Simulation summary

crystal & space group & system & theory & remark & result \\
\hline
interfacial Mo in the Rh(111)/N-TiN(111) coincidence interface (N-terminated TiN) & - & area per solute 1.00 nm², supercell with 16:13 surface cells, rotation angle 13.9°, in-plane strains in TiN of -0.4% and -0.4% & r²SCAN & this method missed its lab check; an idealized interface, with no sites tried inside the TiN; the host has moments that may be an artifact & solute-induced change in the work of separation per solute atom in the Rice-Wang model, solute on the Rh side after fracture (negative = embrittling) 0.17 eV; solute-induced change in work of separation, with the solute on the Rh side after fracture 0.03 J m⁻² \\
amorphous In-Ga oxide (In:Ga = 2:1) & - & In atom (bonded to 5 O; 3.50 Å from the defect) at interstitial H (charge -1; as a hydroxyl; nearest metals Ga at 2.5 Å, In at 2.7 Å, In at 2.8 Å, In at 3.0 Å and In at 3.1 Å) & HSE06 on r2SCAN geometries & such values missed their lab check, which had only other elements; a learned potential made the glass; it may ionize in a larger cell; metals trap two of the electrons, and in HSE06 such forms are almost never as stable as charge +1; includes a lasting rearrangement of the glass & C_Q(¹¹⁵In) -258 MHz \\
amorphous In-Ga-Zn oxide (In:Ga:Zn = 1:3:6) & - & Ga atom (bonded to 4 O at 1.82 to 1.86 Å) (the lower in coupling of 2 such), defect-free, quenched sample 7 & LAK on r2SCAN geometries & such values missed their lab check; a learned potential made the glass & nuclear quadrupole coupling constant C_Q of ⁷¹Ga 10.8 MHz \\
cubic Y2O3 & Ia-3 & Al on Y's site next to Al on Y's site, in its lowest form at each charge & DD-r2SCAN & not checked against measurements & acceptor ionization energy (0/1-) 5.97 eV; pressure coefficient of ε(0/-1) − E$_V$ 36 meV/GPa; d[E$_C$ − ε(0/-1)]/dP -7 meV/GPa \\
non-crystalline In-Zn oxide of metal composition In:Zn = 5:1 & - & O atom (neighbours Zn at 2.00 Å (which has 4 O), In at 2.03 Å (5 O), In at 2.23 Å (6 O), In at 2.39 Å (6 O); 2.11 Å from the defect) at an O vacancy (charge +2; the missing O was bonded to 4 In; nearest metals In at 1.8 Å, In at 2.4 Å, In at 2.9 Å, In at 3.0 Å and Zn at 3.2 Å) & r²SCAN & not checked against measurements; a learned potential made the glass; without the cell's charged background, about 0.2 eV higher per unit of positive charge; with the core hole its sign may differ & O 1s XPS binding energy shift (initial-state approximation) referenced to the mean of all O sites in the defect-free film 0.36 eV; O 1s BE shift (initial state only, same atom, defective minus pristine) 0.66 eV \\
Pt on Zr's site in amorphous ZrB2 & - & mean over sites & r²SCAN & not checked against measurements; a learned potential made the glass; some hops end in hardly any well; sites were chosen for an easy hop of the host's atom & energy barrier for hopping into an adjacent Zr vacancy 1.14 eV \\
a-InGaZnO (In:Ga:Zn = 5:1:3) & - & In atom (bonded to 6 O at 2.05 to 2.51 Å), undefected host, quenched structure no. 5 & r2SCAN with semicore states & such values missed their lab check, which had only other elements; a learned potential made the glass & C_Q(¹¹⁵In) 268 MHz \\
a-InGaZnO$_4$ cooled at a rate of 3 × 10¹² K/s & - & O atom (neighbours Ga at 1.85 Å (which has 4 O), Ga at 1.90 Å (3 O), In at 2.16 Å (5 O); 2.93 Å from the defect) at an O vacancy (charge 0; the missing O was bonded to 1 In, 1 Ga and 1 Zn; nearest metals Ga at 1.6 Å, Zn at 1.6 Å, In at 1.9 Å, Ga at 3.5 Å and Ga at 3.6 Å) & LAK with a full core hole on r2SCAN geometries & such values missed their lab check; a learned potential made the glass & ΔE$_{onset}$ (O K-edge XAS, relative to the same atom without the defect) -0.45 eV; centre-of-gravity shift of the O K-edge absorption spectrum with respect to the same atom in the defect-free cell 0.14 eV \\
gaseous TiCl3(NMe2) & - & name: trichloro(dimethylamido)titanium & ωB97M-V//ωB97X-D3(BJ) & not checked against measurements; the ion is at best metastable & first adiabatic ionization energy 8.74 eV \\
zircon-type HfSiO$_4$ & - & F$_{O}$-F$_{O}$ pair, +1 charge state, S = 1/2, symmetry close to C2 & r2SCAN on HSE06 geometries & this charge is never the stable one & net spin magnetization summed over all F sites 0.22 electrons; net spin magnetization summed over all Hf sites 0.02 electrons; net spin magnetization summed over all O sites 0.19 electrons; net spin magnetization summed over all Si sites 0.57 electrons \\
non-crystalline Ga-Zn oxide of metal composition Ga:Zn = 1:1 & - & O atom (bonded to 2 Ga and 1 Zn; 3.19 Å from the defect) at an O vacancy with one H 2.2 Å away (charge -1; as H on metal; the missing O was bonded to 1 Ga and 3 Zn; the metals nearest to the vacant site are Zn at 1.5 Å, Zn at 1.9 Å, Zn at 2.1 Å, Ga at 2.3 Å and Ga at 3.4 Å) & LAK on r2SCAN geometries & such values missed their lab check; a learned potential made the glass; the structure isn't a minimum in HSE06; metals trap two of the electrons & nuclear quadrupole coupling constant C_Q of ¹⁷O 4.82 MHz \\
hydroxylated α-Al$_2$O$_3$(0001) termination with 15.3 μ-OH/nm² & - & surface O atom (bonded to H and 2 Al, and to Ta of the adsorbate; donating 2 H bonds to O; level with the adsorbate-free surface's top heavy atom) beside the adsorbed product of the step O-H* + O-TaCl4* → (O)2TaCl3* + HCl (earlier: TaCl5 binds at O-H and loses Cl as HCl), 0.73 nm⁻² coverage & HSE06 ΔSCF on r2SCAN+rVV10 geometries & its lab check passed, but had no case like this; the product may have lower forms & O 1s BE (vs. E$_{vac}$ of the adsorbate-free surface, one-point calibration to experiment) 536.18 eV; ΔBE(O 1s) vs. the substrate peak 2.03 eV \\
surface reaction cyclo[C(CH$_3$)(SiI)CHCHCHCH]* → (MeCp)* + SiI* over Si-terminated HfSi(210), axis setting b < c < a & - & - & RPBE//rev-vdW-DF2 & not checked against measurements & reaction energy with each species adsorbed separately -0.35 eV \\
step CH$_3$CH$_2$OH* → CH$_2$CH$_2$OH* + H* on COD-precovered Ru(0001) (1.3 COD/nm²) & - & 1.59 nm² cell, cod: 1,5-cyclooctadiene & r2SCAN+rVV10//rev-vdW-DF2 & the same calculation in rev-vdW-DF2 missed its lab check on clean surfaces' barriers & activation energy (E$_a$) relative to the adsorbed reactant state 0.63 eV; reverse activation energy relative to the separately adsorbed products 0.93 eV \\
bare tetragonal SrTiO3(001), TiO2-ended & - & ordered monolayer of the alcohol C4H10O (R-OH → RO* + H*, R = butyl, H* on a surface anion) & optB88-vdW on rev-vdW-DF2 geometries & this kind of calculation missed its lab check; at one density or more, protons moved, so the layer isn't quite the equation's product & preferred areal density based on per-molecule energy (3.3 versus 4.95) 3.30 molecules/nm² \\
C2H6 adsorbed on hydroxylated wurtzite ZnO(0001), with 5.6 bridging OH per nm² & - & coverage 0.92 per nm², intact & r2SCAN+rVV10 & the slab has an unscreened polarization field & closest-contact distance between adsorbate H and surface Zn atoms not bonded to each other 2.64 angstrom; largest C-H bond length change, adsorbed minus free molecule 0.003 angstrom; largest Δd(C-C) on adsorption 0.001 angstrom \\
a-SiO$_2$ (free OH termination) + 0.7 HF(ads)/nm² in a rearranged geometry & - & cell area 1.45 nm² & r2SCAN+rVV10 & a rebuilt layer, which a real surface needn't reach; one patch of a glass that a learned potential made & final-state mean Bader charge of surface oxygen bonded to 1 added H -1.48 e \\
a-InGaZnO (In:Ga:Zn = 3:1:2) & - & Ga atom (bonded to 4 O; 3.84 Å from the defect) at an O vacancy (charge +2; the missing O was bonded to 4 In; nearest metals In at 2.3 Å, In at 2.4 Å, In at 2.5 Å, In at 2.6 Å and Ga at 3.5 Å) & r²SCAN & such values missed their lab check; a learned potential made the glass & nuclear quadrupole coupling constant C_Q of ⁷¹Ga 16.6 MHz; electric field gradient asymmetry parameter 0.27 \\
H-terminated C(001)-2×1 diamond & - & neutral Si atom on C's site, surface supercell of 1.01 nm² & r2SCAN+rVV10 & this method missed its lab check & energy change on moving the atom from the ninth to the sixth layer -0.02 eV \\
uncovered (110) face of tungsten & - & Cl atom (in Cl3Si; bonded to Si) of the adsorbed product of the step SiCl4 → SiCl3* + Cl*, 0.88 nm⁻² coverage & RPBE ΔSCF on r2SCAN+rVV10 geometries & its lab check passed, but had no case like this; the product may have lower forms; a charge-transfer final state, so the main line may lie higher & E$_B$(Cl 2p3/2) (E$_F$ = 0, calibrated to one experimental line) 199.06 eV \\
reaction Al(C2H5)3* → Al(C2H5)2* + C2H5* on Al-terminated θ-CuAl2(001) precovered with 2.2 Me-amd per nm² & - & 1.83 nm² cell, Me-amd: N,N'-dimethylacetamidinate & RPBE//rev-vdW-DF2 & the surface itself rearranges; the layer has a lower arrangement that the search missed; the barrier may be too high, as the path starts above the reactants' lowest state; the saddle has no imaginary mode on a rigid slab; the layer rearranges into a higher form than its reference, and a lower one may exist; the reactant is unbound in this method, so this means little & activation energy (E$_a$) relative to the adsorbed reactant state 1.16 eV \\
AlN & - & Zr$_{Al}$-Hf$_{Al}$ pair, charge -1, spin 1/2, about Cs symmetry, nucleus: Al with 4 N at 1.83 to 1.90 Å, 3.22 Å from the atom with the most spin, mean of 2 alike & HSE & - & quadrupole coupling constant C$_Q$(²⁷Al) -3.51 MHz; asymmetry parameter η 0.74; atomic spin population (Voronoi partitioning) 0.005 electrons; site-projected net spin of s character (PAW sphere) 0.003 electrons; N$_p$↑ − N$_p$↓ in the atom's PAW sphere 0.002 electrons \\
gas-phase ligand-exchange reaction GaHF$_2$ + SiH$_4$ → GaH$_2$F + SiH$_3$F & - & - & PBE0-D3(BJ)//ωB97X-D3(BJ) & not checked against measurements & molar reaction enthalpy Δ$_r$H at T = 298 K -32.8 kJ/mol \\
tetragonal ordered AlSb$_{0.5}$As$_{0.5}$ & No. 115 & W$_{i}$ center, atomically ordered alloy & DD-RSH-CAM & a lower state may be missing; this method missed its lab check on levels & 300 K emission peak width (FWHM) for capture of a VBM hole by the 0 charge state 0.20 eV \\